- EtSH adsorbed on dried amorphous SiO2, with strained, exposed Si and 1.4 free OH per nm², coverage 0.69 × 10¹⁴ cm⁻², molecular state: HSE06-D3//r2SCAN+rVV10 (remark: the same calculation in r2SCAN+rVV10 missed its lab check; one small patch, and a learned potential made the glass; the surface is metastable, as it has a lower form; at best metastable, as a reacted form is lower in r2SCAN+rVV10) adsorption energy (negative if bound) -1.06 eV
- a-InGaZnO4 at a low density of 5.53 g/cm³, In atom (neighbours O at 2.12, 2.17, 2.19, 2.24, 2.24 and 2.25 Å; nearest metal In at 3.19 Å; 2.73 Å from the defect) at interstitial H (charge +1; as a hydroxyl; nearest metals In at 2.7 Å, In at 2.7 Å, Ga at 2.9 Å, In at 3.6 Å and Ga at 4.0 Å): r2SCAN ΔSCF (remark: not checked against measurements; a learned potential made the glass; without the cell's charged background, about 0.2 eV higher per unit of positive charge) core-level In 3d binding-energy shift (relative to its element's mean in the defect-free film) 0.14 eV